[rev-vdW-DF2] clean Al(111) single-crystal surface, ordered monolayer of the phosphonic acid C7H9O3P (R-PO(OH)2 → RPO3H* + ½ H2, R = benzyl), 3.63 molecules per nm², 1 per cell (remark: not checked against measurements): WF of the uncoated surface = 4.25 eV